First-principles data

Pr2ReO5 (I4/m, tetragonal) | r2SCAN | Pr 5d orbital occupancy per atom 1.2 | band center ε_5d − E_VBM of occupied Pr states -3.74 eV | Re 5d orbital occupancy per atom 4.6 | band center ε_5d − E_VBM of occupied Re states -4.35 eV | O 2p orbital occupancy per atom 4.9 | band center ε_2p − E_VBM of occupied O states -3.32 eV
NiCl2·4H2O (P21/c, monoclinic) | r²SCAN+U+rVV10 | Cl 3p orbital occupancy per atom 5.6 | band center ε_3p − E_VBM of occupied Cl states -0.95 eV
PdPtAu2 (R3m, rhombohedral) | r2SCAN | Pd 4d orbital occupancy per atom 9.4 | centre of gravity of the occupied Pd 4d states with respect to the Fermi energy -2.13 eV | Pt 5d orbital occupancy per atom 9.0 | centre of gravity of the occupied Pt 5d states with respect to the Fermi energy -2.65 eV | Au 5d orbital occupancy per atom 9.7 | centre of gravity of the occupied Au 5d states with respect to the Fermi energy -4.08 eV
Pt2PdSn (P4/mmm, tetragonal) | r2SCAN | Pt 5d orbital occupancy per atom 9.1 | centre of gravity of the occupied Pt 5d states with respect to the Fermi energy -3.28 eV | Pd 4d orbital occupancy per atom 9.3 | centre of gravity of the occupied Pd 4d states with respect to the Fermi energy -3.06 eV | Sn 5s orbital occupancy per atom 1.4 | centre of gravity of the occupied Sn 5s states with respect to the Fermi energy -7.98 eV